Calculated properties

When the complex formed by a substitutional Sn impurity and a C interstitial in silicon (net magnetization 1 μB (q = +1), 0 μB (q = 0)) is calculated with DD-r2SCAN + one-dimensional multiphonon theory with HSE06 coupling (remark: from an extrapolated curve; other routes probably dominate; such values missed their lab check badly, and real capture can be far faster), the σp (direct multiphonon, 300 K, q = 0) is 4.7e-16 cm².
When the reaction O(surface) + 1/2 S2(g) → S(surface) + 1/2 O2(g) on initially bare α-Al2O3(0001), after replacing 7.3 O per nm² by S (1.37 nm² cell) is calculated with rev-vdW-DF2//r2SCAN+rVV10 (remark: not checked against measurements; a rebuilt layer, which a real surface needn't reach), the integral reaction energy at this coverage, averaged from zero coverage is 2.23 eV.
When conversion of the ring species cyclo[CCCHCHCHCH]* to cyclo[CCCCHCHCH]* with release of H* onto Si/Ti-terminated Ti₅Si₃(0001) is calculated with RPBE//rev-vdW-DF2 (remark: not checked against measurements; the program warned about an electronic state), the reaction energy with each species adsorbed separately is -0.29 eV.
We ran HSE on an In vacancy near the pseudomorphic In₀.₅Ga₀.₅As/InP(001) interface (8.1 Å into the In₀.₅Ga₀.₅As from interface 1, site bonded to 4 As) (remark: one site in one model; the defect moves or rebonds away from this site; not converged with the cell's size; this method missed its lab check) and found that its Fermi level position above the In₀.₅Ga₀.₅As VBM where the stable charge state changes between +3 and +1 is 0.04 eV, its depth of the (+3/+1) level below the In₀.₅Ga₀.₅As conduction band minimum is 0.48 eV, its Fermi level position above the InP VBM where the stable charge state changes between +3 and +1 is 0.50 eV, its depth of the (+3/+1) level below the InP conduction band minimum is 0.82 eV, its Fermi level position above the In₀.₅Ga₀.₅As VBM where the stable charge state changes between +1 and -2 is 0.47 eV and its depth of the (+1/-2) level below the In₀.₅Ga₀.₅As conduction band minimum is 0.04 eV.
When the reaction Al(acac)(CH3)2* → Al(CH3)2* + acac* on Al/Cu-terminated η2-CuAl(001) (axes b < c < a) (acac: acetylacetonate) is calculated with optB88-vdW//rev-vdW-DF2 (remark: this method puts whole depositions too far uphill), the reaction energy with each species adsorbed separately is 1.04 eV.
When an ordered monolayer of the silanetriol C4H12O3Si (O-H* + R-Si(OH)3 → O-Si(OH)2R* + H2O, R = butyl) on 4H-SiC(0001):OH, with a 1:1 ratio of OH to top-layer Si atoms (4.88 molecules/nm², 2 per cell) is calculated with r2SCAN+rVV10 on rev-vdW-DF2 geometries (remark: not checked against measurements; on the hexagonally stacked one of this polytype's two terraces; the silanes aren't cross-linked), the per-molecule reaction energy ΔEr (from the uncoated surface and gaseous reactant, ΔEr < 0 favorable) is -0.18 eV.
We ran r2SCAN+rVV10 on a gain peak (mostly the C-H stretch of CH3 bonded to N; the higher in wavenumber of 2 such) in the infrared difference spectrum (after less before, reacting groups only, field normal to the surface, 20 cm-1 line width) of the step Hf(NMe2)4 → Hf(NMe2)3* + NMe2* on p(2×2) buckled-dimer reconstruction of clean Ge(100) (simulation cell of 1.3 nm²) (remark: not checked against measurements; the product may have lower forms) and found that its ΔIIR gained per cell (equal-height single line) is 4.5 km/mol.
When barium fluoride (Fm3̄m, no. 225) (CaF2-type, under uniaxial tensile stress along [100]) is calculated with r²SCAN (remark: on a k-mesh that may miss the band edges; past the first instability in r2SCAN), the calculated band-gap energy at 32.5% tensile elongation is 4.50 eV, the calculated band-gap energy at 35% tensile elongation is 4.24 eV, the calculated band-gap energy at 37.5% tensile elongation is 3.98 eV, the calculated band-gap energy at 40% tensile elongation is 3.75 eV, the calculated band-gap energy at 42.5% tensile elongation is 3.52 eV and the calculated band-gap energy at 45% tensile elongation is 3.30 eV.
We ran harmonic transition-state theory on RPBE//rev-vdW-DF2 on H loss from adsorbed HCHO to give HCO* and H* on Mo(110) after preadsorption of 2.3 C5H5 per nm² (A = 1.75 nm²) and found that its log10 of the forward rate constant in s⁻¹ at 200 °C is 9.9, its log10 of the forward rate constant in s⁻¹ at 300 °C is 10.5, its log10 of the forward rate constant in s⁻¹ at 400 °C is 10.9 and its log10(k_rev/s⁻¹) at 300 °C, per site at unit coverages is 6.9.
We ran HSE on the complex formed by P on the Si site and P on the Si site in zircon-type ZrSiO₄ (Q = +1, S = 1/2, point group ~Cs) (remark: this charge is never the stable one) and found that its spin population summed over all O atoms is 0.22 electrons, its spin population summed over all P atoms is 0.01 electrons, its spin population summed over all Si atoms is 0.02 electrons and its spin population summed over all Zr atoms is 0.75 electrons.
When an extra Sb atom in hydrogenated amorphous silicon carbide (SiC:H) with 42% H (charge 0, mean over cells' lowest sites) is calculated with r2SCAN+rVV10 on r2SCAN geometries (remark: not checked against measurements; the glass is a bond-switching model), the solution energy referenced to bulk Sb is 1.63 eV and the formation energy with μ_Sb set to the energy of an isolated Sb atom is -1.16 eV.
We ran HSE06 on r2SCAN+rVV10 geometries on cubic rocksalt (B1) AlN with magnesium and tin substituting 16.7% and 16.7% of the cations, respectively (σ = 0, single SQS configuration, Al₃₂Mg₈Sn₈N₄₈) (remark: this method missed its lab check) and found that its calculated band gap (counting any defect levels) is 4.2 eV.
We ran ωB97M-V with measured sublimation enthalpies on the reaction Cu(P(CH3)3)(acac)(g) + 1/2 [Al(N(CH3)2)3]2(g) → Cu(s) + Al(N(CH3)2)2(acac)(g) + P(CH3)3(g) + CH3NCH2(g) + 1/2 H2(g) (acac: acetylacetonate) (remark: this method missed its lab check) and found that its 298 K reaction enthalpy is 0.20 eV.
We ran r2SCAN on HSE06 geometries on the complex formed by La on the Zr site and an O monovacancy in baddeleyite (zirconium dioxide) (charge -2, spin 1/2, on the O site with 3 Zr at a mean 2.09 Å, about C1 symmetry, nucleus: Zr with 6 O at 2.05 to 2.35 Å, 3.31 Å from the atom with the most spin) (remark: not checked against measurements; the sign means little, as η is near 1) and found that its CQ(⁹¹Zr) is 31.8 MHz.
We ran ωB97X-D3(BJ) on the transition state of the gas-phase protolysis In(CH3)F2 + HF → InF3 + CH4 (singlet path) and found that its length of the forming H–C bond is 1.41 Å and its Mayer bond order (MBO) of the H–C bond being formed is 0.45.
We ran r²SCAN on an O atom (bonded to 2 Ga and 1 Zn; 2.91 Å from the defect) (the higher in coupling of 2 such) at an O vacancy with two H 3.4 and 5.8 Å away (charge +2; as one H on metal and a hydroxyl; the missing O was bonded to 2 Ga and 1 Zn; the metals nearest to the vacant site are Ga at 1.7 Å, Ga at 2.0 Å, Zn at 2.2 Å, Ga at 3.3 Å and Zn at 3.4 Å) in amorphous GaZnO_x (Ga/Zn = 2/1) (remark: such values missed their lab check; a learned potential made the glass; includes a lasting rearrangement of the glass) and found that its oxygen-17 quadrupolar coupling C_Q is 5.77 MHz and its ηQ is 0.55.
When Pd hopping between interstitial positions in zinc oxide (path: the lowest for long-range travel, charge 0) is calculated with GGA-PBEsol (remark: not checked against measurements), the diffusion energy barrier is 0.91 eV.
When gaseous In(C9H15O2)3 (C9H15O2 has SMILES CCCCC(C(C)=O)=C(C)[O-]) (derived from a hypothetical crystal (space group P1̄, 2 formula units per primitive cell) with the packing of the Co analogue) is calculated with rev-vdW-DF2, the dipole moment is 2.33 D and the average indium–oxygen bond length is 2.153 Å.
When the complex formed by Al on the Sn site and N on the O site in rutile tin dioxide (P4₂/mnm, no. 136) (charge -1, spin 1/2, about C2v symmetry, nucleus: O with 1 Al at 1.97 Å and 2 Sn at 2.04 to 2.05 Å, 2.79 Å from the atom with the most spin, mean of 4 alike) is calculated with DD-PBE0 on HSE06 geometries, the isotropic ¹⁷O HFCC is -2.78 MHz, the A_dip(¹⁷O) (A∥ = A_iso + 2A_dip) is -2.19 MHz, the ¹⁷O quadrupolar coupling constant CQ is 5.97 MHz and the Voronoi spin population of the atom is 0.010 electrons.
When the reaction Ru(C2H5)Cp(CO)2* → Ru(cyclo[CCHCHCHCH])(C2H5)(CO)2* + H* on Ru(10-15) precovered with 4.1 C2H5 per nm² (A = 1.69 nm²) is calculated with r2SCAN+rVV10//rev-vdW-DF2 (remark: the same calculation in rev-vdW-DF2 missed its lab check on clean surfaces' barriers; the barrier may be far too high, as the path may not begin at the reactant's lowest pose; any barrier to entering the layer is left out), the Ea,app (from the gas-phase reactant) is -1.94 eV.
We ran r²SCAN on F-43m 3C-SiC with In impurities filling 3.7% of the C sites (N_In = 1.8×10²¹ cm⁻³) (non-SOC calculation, ordered array of neutral impurities, host at its undoped r2SCAN lattice constants) (remark: the same calculation in HSE06 missed its lab check) and found that its calculated change in the gap between the host-like VBM and CBM on doping is 0.274 eV.
When an O vacancy near the interface of amorphous SiO2 on monolayer MoS2 (6.5 Å into the amorphous SiO2 from interface 2, at a site bonded to 2 Si) is calculated with HSE06+D3(BJ) (remark: one site in one model; a metastable level; a nearby site is lower; a lower state of another sort isn't counted; includes a wider rearrangement of the stack; not converged with the cell's size; this method missed its lab check; includes rebonding), the mass-weighted atomic displacement on charge capture or emission, ΔQ (+2/+1) is 16.6 amu^½ Å.
We ran RPBE//rev-vdW-DF2 on the reaction HI* → H* + I* on Si-terminated PtSi(011) (axes b < a < c) precovered with 6.3 I per nm² (1.58 nm² cell) (remark: the surface itself rearranges; the clean surface's value is doubtful) and found that its transition-state energy relative to that on the clean surface, both referenced to the gas phase is 1.55 eV.
When antipolar orthorhombic (Pbca) HfO2 with Sc on 6.25% of the cation sites and compensating vacancies on 1.56% of the O sites (clamped to the polar phase's (111) plane at -2% biaxial strain, in its own lowest orientation, one quasi-random Hf30Sc2O63 cell) is calculated with r2SCAN+rVV10 (remark: not checked against measurements), the total energy difference with respect to the Pca2_1 ferroelectric film is -24.9 meV per formula unit.
We ran GGA-PBEsol on the band of the symmetric N-C stretch of CH3 bonded to N (3 modes per cell) at the reacting site after the step O-H* + Hf(NMe2)4 → O-Hf(NMe2)3* + HNMe2 on MgO(111) hydroxylated to 13.1 bridging OH per nm² (simulation cell of 0.9 nm²) (remark: not checked against measurements; the product may have lower forms; rough, from few k-points) and found that its sum of the two in-plane components of the infrared intensity per cell is 490 km/mol.
We ran r²SCAN on cleavage on the (010) plane of titanium disilicide (Cmcm, no. 63) (C49 phase in the a < c < b setting, cut between layers 1.57 Å apart, Si termination on both surfaces) and found that its rigid-body separation energy E_sep at a crack opening of 0.15 Å is 0.122 J/m2, its rigid-body separation energy E_sep at a crack opening of 0.3 Å is 0.424 J/m2, its rigid-body separation energy E_sep at a crack opening of 0.45 Å is 0.822 J/m2, its rigid-body separation energy E_sep at a crack opening of 0.55 Å is 1.108 J/m2, its rigid-body separation energy E_sep at a crack opening of 0.6 Å is 1.252 J/m2 and its rigid-body separation energy E_sep at a crack opening of 0.8 Å is 1.805 J/m2.
We ran PBEsol on r2SCAN geometries on one impact of a neutral 25 eV Ar atom on SiO₂ in the α-cristobalite phase with 4.9 F atoms per nm² on its (101) facet (normal incidence, impact parameter 0.67 Å to F (0.9 Å above the top) and 1.21 Å to Si (0.6 Å below the top), slab at 0 K, at the instant of peak force on the projectile) (remark: not checked against measurements; one trajectory, not a mean) and found that its E_pot − E_pot(slab at rest, projectile at ∞) is 8.62 eV.
When the gas-phase reaction Ti(CH₃CH(CH₃)O)4 + CH₃OH → Ti(CH₃CH(CH₃)O)3(CH₃O) + CH₃CH(CH₃)OH is calculated with ωB97M-V//ωB97X-D3(BJ) (remark: this method missed its lab check on transition metals' reaction enthalpies), the H(products) − H(reactants) at 298 K is 4.8 kJ mol⁻¹, the reaction Gibbs free energy (T = 100 °C, p = 1 bar) is -4.4 kJ mol⁻¹, the reaction Gibbs free energy (T = 200 °C, p = 1 bar) is -7.2 kJ mol⁻¹, the reaction Gibbs free energy (T = 300 °C, p = 1 bar) is -10.1 kJ mol⁻¹ and the reaction Gibbs free energy (T = 400 °C, p = 1 bar) is -13.0 kJ mol⁻¹.
When an O atom (neighbours In at 2.13 Å (which has 5 O), In at 2.16 Å (6 O), In at 2.18 Å (6 O)) in amorphous InZnO_x (In/Zn = 2/1) (pristine, quenched model 3, 1 eV broadening, energies calibrated against the measured ZnO peak) is calculated with LAK with a full core hole on r2SCAN geometries (remark: such values missed their lab check; a learned potential made the glass), the O K-edge absorption onset at a cross section of 0.25 Mb is 531.14 eV, the intensity-weighted mean energy of the O K-edge absorption (528–548 eV) is 537.93 eV, the photon energy of the 1st of 3 absorption maxima at the oxygen K edge is 532.7 eV, the O K-edge XAS peak position (peak 2 of 3) is 536.4 eV and the energy of the 3rd of 3 peaks in the O K-edge XAS spectrum is 538.1 eV.
When thermal ALD of MoSi2 on Mo/Si-terminated tetragonal MoSi2(110) from Mo(PF3)6, then SiH3CH3 (doses: 10 Pa for 2 s then 100 Pa for 10 s, with 5 s purges) is calculated with a mean-field microkinetic model on optB88-vdW//rev-vdW-DF2 (worse than guessing on published processes) (remark: this model missed its lab check; saturation is unsure, as dense layers rebuild the surface; no growth of MoSi2, with solid C favoured; that may be false, as this functional puts deposition too far uphill), the net Mo loading per cycle at T = 400 °C is 0.00 atoms/nm² and the net Si loading per cycle at T = 400 °C is 0.00 atoms/nm².
We ran r2SCAN molecular dynamics on a recoiling S atom in tungsten disulfide (2H stacking, CN = 3 (W), N = 150 atoms, T = 0 K, lattice from r2SCAN+rVV10, recoil tilted ~3° from [101̄0], 65° from the vector to a bonded atom, impact parameter b = 1.4 Å for the W 3.7 Å downrange) (remark: not checked against measurements; may be off, as a trajectory didn't conserve energy well; from the kinematics of one head-on collision with a free atom) and found that its E_min of H ions to transfer Ed (any surviving defect) is 200 eV, its E_min of He ions to transfer Ed (any surviving defect) is 60.0 eV, its E_min of B ions to transfer Ed (any surviving defect) is 31.4 eV, its E_min of F ions to transfer Ed (any surviving defect) is 25.4 eV, its E_min of Ar ions to transfer Ed (any surviving defect) is 24.0 eV and its E_min of As ions to transfer Ed (any surviving defect) is 28.2 eV.
We ran HSE on V_N near the Si₂N₂O/Si(001) interface (at a depth of 4.3 Å in amorphous Si₂N₂O from interface 1, 3-fold coordinated by Si) (remark: one site in one model; this method missed its lab check) and found that its thermodynamic transition level ε(+1/0) relative to the Si valence band maximum is 0.30 eV, its thermodynamic transition level (+1/0), energy below the conduction band minimum of Si is 0.82 eV, its Fermi level above the amorphous Si₂N₂O VBM at which charge states +1 and 0 have equal formation energy is 1.96 eV, its separation between the amorphous Si₂N₂O conduction-band edge and the +1/0 trap level, EC − Et is 3.05 eV, its thermodynamic transition level ε(0/-1) relative to the Si valence band maximum is 1.05 eV and its thermodynamic transition level (0/-1), energy below the conduction band minimum of Si is 0.08 eV.